Task: estimate the r2SCAN+D3(BJ) result for PtNb$_2$S$_6$ (P$\bar{1}$) (ordered, space group P$\bar{1}$).
Answer: D$_{calc}$ 5.444 g/cm3, avg. NN distance r$_{NN}$ 2.395 angstrom, cell length a 6.729 angstrom, length of lattice vector b 6.768 angstrom and cell parameter along the c axis 8.952 angstrom

Q: What does r2SCAN give for Li$_2$Ga$_2$SiS$_6$ (Cc) (keeping the Li$_2$In$_2$SiS$_6$ lattice)?
A: The K$_0$ is 25 GPa.